When orthorhombic dysprosium chromite is calculated with PBE, the K0 is 191 GPa.
When NiNaAsO4 in R-3 is calculated with r2SCAN+rVV10, the calculated direct band gap is 3.20 eV.